Calculated properties

crystal	system	functional	remark	bond strength (BDE, 0 K) [eV]
the gas-phase dissociation SiCl2(NH2)2 → SiCl(NH2)2 + Cl	-	CCSD(T)//ωB97X-D3(BJ)	not checked against measurements	4.95
gas-phase dissociation GaMe2(OCH2CF3) → GaMe2 + OCH2CF3	-	B2GP-PLYP-D3(BJ)//ωB97X-D3(BJ)	not checked against measurements	4.39
dissociation of MoOBr₂ into MoBr₂ and O in the gas phase	-	ωB97M-V//ωB97X-D3(BJ)	not checked against measurements	6.50
dissociation of SnF₂I into SnFI and F in the gas phase	-	B2GP-PLYP-D3(BJ)//ωB97X-D3(BJ)	not checked against measurements	2.87
gas-phase dissociation ZrCl(OMe) → ZrCl + OCH3	-	r2SCAN-D4//ωB97X-D3(BJ)	not checked against measurements; a ground state's spin is unsure	4.99
gas-phase dissociation In(dmae) → In + dmae	dmae: 2-dimethylaminoethoxo	r2SCAN-D4//ωB97X-D3(BJ)	not checked against measurements	3.54
the gas-phase dissociation SiMe2(nPr) → SiMe2 + nPr	-	r2SCAN-D4//ωB97X-D3(BJ)	not checked against measurements	2.61
gas-phase dissociation SiCpF → SiF + Cp	-	PBE0-D3(BJ)//ωB97X-D3(BJ)	not checked against measurements	3.31